DFT results

Calculations on 15R-silicon carbide ((11-20) biaxial strain, ε = +0.8%) with Tersoff (force field) (remark: without LO-TO splitting) yield a highest zone-center phonon of 985 cm⁻¹. When unstrained SiC (15R, R3m) is measured, the highest zone-centre phonon is 965 cm⁻¹ (Raman).

Calculations on Ba1 Cl6 Na2 Sn1 [No. 146] (keeping the Na₂SrSnCl₆ lattice) with B3LYP+SOC (remark: without LO-TO splitting) yield a highest zone-center phonon of 212 cm⁻¹.

With HSE06, we obtain for In₂S (indium(I) sulfide) [No. 164] (remark: without LO-TO splitting) a highest zone-center phonon of 126 cm⁻¹.

Calculations on Rh7 Ti1 [No. 225] ((001) biaxial strain, ε = +3%) with HSE06 (remark: without LO-TO splitting) yield a highest zone-center phonon of 247 cm⁻¹.